| crystal | symmetry | case | method | remark | result |
|---|---|---|---|---|---|
| hydrogen-passivated silicon (110) surface outside the reaction site | - | reaction H2O(g) → OH* + H* (dissociative adsorption) at two top atoms that surface each other across a trough (bare Si and bare Si), in-plane supercell area 1.25 nm² | RPBE//r²SCAN+rVV10 | not checked against measurements | energy of adsorption before reaction, with negative values for bound states 0.02 eV; E(product) − E(separated reactants) -2.39 eV |
| gaseous IrOBr4⁺ | - | singlet, rearranged, cation of: tetrabromooxoiridium | ωB97X-D3(BJ) | - | Ir–O interatomic distance 1.643 Å; shortest Ir–Br interatomic distance 2.324 Å |
| 4H-SiC | P6₃mc | Li_Si, substitutional site 2a, coordination number 4 with C ligands, mean bond length at the site 1.88 Å | r²SCAN with HSE06 band edges | an unsure finite-size correction; the host's gap may be too narrow | (3−/2−) thermodynamic transition level above the valence band edge 2.20 eV; (3−/2−) thermodynamic transition level below the conduction band edge 0.94 eV |
| Si₄₄N₆₂H₂₆ model of a-SiN:H with 20% hydrogen content | - | reaction Si-N + H2O → Si-OH + H-N of one molecule with one Si-N bond, attack at the Si of one SiN4 unit, 1.76 Å bond taken as typical, leaving N shared by 3 Si at 120° and 122° to this bond | r²SCAN+rVV10 | the glass is a bond-switching model; the attacked bond doesn't fully break | calculated supercell bandgap at the Γ point in the transition state 4.32 eV; calculated cell bandgap at the Γ point after the reaction 4.12 eV |
| interstitial hydrogen in amorphous InGaZnO₄ quenched at 270 K/ps | - | sample #3, 168 atoms | HSE06 + transition-state theory with r²SCAN prefactors | a learned potential made the glass; the activation energy is too high, to judge by measurements | log10 of the defect diffusion coefficient in cm²/s for charge state +1 at 100 °C -22.5; log10 of the defect diffusion coefficient in cm²/s for charge state +1 at 200 °C -18.0; log10 of the defect diffusion coefficient in cm²/s for charge state +1 at 300 °C -15.1; log10 of the defect diffusion coefficient in cm²/s for charge state +1 at 400 °C -13.0 |
| surface reaction cyclo[CCHCHCHCH](ads) → cyclo[CCCHCHCH](ads) + H(ads) on Al₃Sc(111) with mixed Al/Sc termination | - | - | harmonic transition-state theory on rev-vdW-DF2 | this method missed its lab check on barriers | log10 of the forward rate coefficient in s⁻¹ at 200 °C 0.8; log10 of the forward rate coefficient in s⁻¹ at 300 °C 3.0; log10 of the forward rate coefficient in s⁻¹ at 400 °C 4.5; base-10 logarithm of the per-site reverse rate constant in s⁻¹ at 300 °C and unit coverages 1.3 |
| amorphous In-Zn oxide (In:Zn = 1:1) | - | In atom (bonded to 6 O; to 5 O without the defect; 2.59 Å from the defect) at interstitial H (charge +1; as a hydroxyl; nearest metals In at 2.6 Å, In at 2.6 Å, In at 2.7 Å, In at 2.8 Å and In at 2.8 Å) | DFT (r2SCAN) | such values missed their lab check, which had only other elements; a learned potential made the glass; includes a lasting rearrangement of the glass | ¹¹⁵In quadrupole coupling C_Q (eQV_zz/h) -213 MHz; asymmetry ηQ of the quadrupole coupling tensor 0.64 |
| clean Ru(0001) surface | - | reaction Ta(NMe2)5 → Ta(NMe2)4* + NMe2* (Ta(NMe2)5 = pentakis(dimethylamido)tantalum) at a full inhibitor layer of butanethiol (bound by BuSH → C4H9S* + ½ H2; 5.7 per nm²), in-plane cell area 1.57 nm² | rev-vdW-DF2//r²SCAN+rVV10 | not checked against measurements; a surface atom is drawn up, over an unknown barrier; the top may be a constrained point on the way into the layer | transition-state energy relative to the separated reactants 6.43 eV; change in transition-state energy on inhibition, inhibited minus uninhibited, most favourable site on each surface 8.03 eV |
| polar orthorhombic (Pca21) Hf0.5Zr0.5O2 with La on 12.5% of the cation sites and W on 6.25% of the cation sites | - | stress-free, one quasi-random Hf13Zr13La4W2O64 cell, single domain, axis 1 the long one and 3 along the polarization as counted from fluorite | DFT (r2SCAN) | not checked against measurements | piezoelectric charge constant d33 -5.4 pm/V; piezoelectric charge constant d31 -16.9 pm/V; piezoelectric charge constant d32 2.6 pm/V; piezoelectric charge constant d15 -8.1 pm/V; piezoelectric charge constant d24 0.9 pm/V; piezoelectric strain coefficient d33,f of a laterally clamped film, along c -6.82 pm/V |
| zinc-blende SiGe | F-43m | B on Si's site next to a vacancy of Si, an ordered alloy, charge 0, spin 1/2, about Cs symmetry | hybrid DFT (HSE06) | - | sum of B atomic spin populations 0.01 electrons; sum of Ge atomic spin populations 0.71 electrons; sum of Si atomic spin populations 0.28 electrons |
| rearranged form of amorphous SiO2 with F | - | one impact of a neutral 25 eV Cl atom, incident along the normal, on a line that passes 0.56 Å from F 1.4 Å below the top and 0.92 Å from Si 2.3 Å below the top, slab at 0 K | r²SCAN molecular dynamics | one trajectory, not a mean; a learned potential made the glass | shortest distance reached between the projectile and any fluorine atom 1.42 Å; shortest distance reached between the projectile and any oxygen atom 2.26 Å; shortest distance reached between the projectile and any silicon atom 1.77 Å; maximum recoil energy of any O target atom 11.50 eV; maximum recoil energy of any Si target atom 1.35 eV; maximum recoil energy of any F target atom 15.01 eV |
| wurtzite polymorph of GaN with As substituting for 8.33 of every 100 anions | - | relaxed lattice, Ga₄₈N₄₄As₄ simulation cell | DFT (PBEsol) | not checked against measurements | static dielectric constant perpendicular to c at fixed strain 11.19; static relative permittivity εr along c at constant strain 13.05 |
| dissociation of surface-bound cyclo[CH(SiCl₃)CHCHCHCH] into cyclo[CH(SiCl₂)CHCHCHCH]* and Cl* on TaSi₂(101̄2) terminated by Si | - | - | rev-vdW-DF2 | - | d(Si–Cl) at the transition state for the bond being cleaved 3.14 Å; modulus of the imaginary harmonic frequency of the transition structure on a rigid slab 107 cm⁻¹; net atomic Bader charges summed over the adsorbate in the transition state -1.90 e; ZPE(TS) − ZPE(reactant state) -0.05 eV |
| gas-phase dissociation Sn(OH)(acac) → Sn(acac) + OH | - | acac: acetylacetonato | ωB97M-V//ωB97X-D3(BJ) | not checked against measurements | energy required to break the bond at T = 0 K 4.08 eV |
| anatase TiO₂ | - | nearest-neighbor Mg_Ti–N_O pair, minimum-energy configuration at every charge state | hybrid DFT (HSE06) | the pair may not be bound; not checked against measurements | ΔE^f (q = -3, EF = Ev, hydrostatic, ΔV/V0 = -1.5%) 132 meV; change in defect formation energy at -2% biaxial strain in the (001) plane for charge state -3, with the Fermi level at the VBM 571 meV; change in defect formation energy at -1% strain under uniaxial stress along [100] for charge state -3, most favorable orientation, Fermi level at the VBM 107 meV |
| gas-phase dissociative ionization e⁻ + GeCl(OMe) → Ge(OMe)⁺ + Cl + 2 e⁻ | - | - | r²SCAN-D4//ωB97X-D3(BJ) | not checked against measurements | thermodynamic threshold (T = 0 K) 10.90 eV |
| a-Ga-Zn-O (Ga:Zn = 1:5) containing an H_i defect | - | charge state -1, H forms a hydroxyl on an O with one Ga (1.93 Å) and two Zn neighbours (2.12, 2.37 Å), nearest other O 1.99 Å from H | DFT (r2SCAN) | a learned potential made the glass; this method's wavenumbers just missed their lab check | harmonic ν(O-H) 3438 cm⁻¹; d_O-H 0.979 Å; QB(H) 0.59 e |
| GaN | P63mc | wurtzite structure, in biaxial tension in (11-20), equal strains in the plane, free along its normal | DFT (r2SCAN) | - | Ga-N bond length (most elongated bond) under a biaxial strain of 0% 1.955 Å; Ga-N bond length (most elongated bond) under a biaxial strain of 0.8% 1.966 Å; Ga-N bond length (most elongated bond) under a biaxial strain of 2% 1.984 Å; Ga-N bond length (most elongated bond) under a biaxial strain of 4% 2.017 Å; Ga-N bond length (most elongated bond) under a biaxial strain of 6% 2.054 Å; Ga-N bond length (most elongated bond) under a biaxial strain of 8% 2.095 Å |
| atomic Cl adsorbed on Ir(111), with a quarter layer of O in fcc hollows (2×2) | - | coverage 0.98 per nm² | RPBE | not checked against measurements | adsorbate binding energy Eb (more negative = stronger binding) -2.44 eV; binding energy relative to ½ Cl₂ (negative = more stable than ½ Cl₂) -1.15 eV |
| gaseous AlMe(CF3) | - | name: methyl(trifluoromethyl)aluminium | ωB97M-V without VV10//ωB97X-D3(BJ) | not checked against measurements | mean static electronic polarizability volume α′ 9.82 Å3 |
| hexagonal La2O3 | P-3m1 | Ge on La's site next to a vacancy of O, in its lowest form at each charge | hybrid DFT (HSE06) | not checked against measurements | lowest diagonal component of the elastic dipole tensor in its principal axes, for charge state +3 and a Fermi level at the valence band edge (positive if it swells the crystal) -8.4 eV; intermediate principal value of the elastic dipole tensor (positive = expansive) for charge state +3, Fermi level at the VBM -2.9 eV; highest elastic dipole principal value for the defect with charge +3, Fermi level at the top of the valence band (expansion positive) 9.7 eV |
| Ni + W system (two neutral atoms in free space) | - | lowest state found, E(AB) − E(A) − E(B) | scalar-relativistic MP2 | not checked against measurements; lacks spin-orbit coupling, which matters here; less sure, as one determinant describes the pair poorly | interaction energy at a separation of 1 Å 132.7 eV; interaction energy at a separation of 1.1 Å 77.56 eV; interaction energy at a separation of 1.2 Å 44.42 eV; interaction energy at a separation of 2 Å -2.488 eV |
| gaseous In(NMe3) | - | name: (trimethylamine)indium | ωB97M-V//ωB97X-D3(BJ) | - | In 5p component of the MO emptied upon vertical ionization 92 %; vacated-MO fraction outside the free atoms' occupied AO shells (vertical ionization) 7 %; RMS radius of the orbital vacated by vertical ionization 2.2 Å |
| reactant complex of the gas-phase reaction MoH2Cp2 + Si(OH)2(OSiH3)2 → MoH(OSi(OH)(OSiH3)2)Cp2 + H2 | - | singlet; second reactant: a molecular model of a geminal silanol; surface modeled: silica | ωB97X-D3(BJ) | - | H–H distance (bond formed in the reaction) 1.92 Å; H–H Mayer bond order (bond formed in the reaction) 0.00 |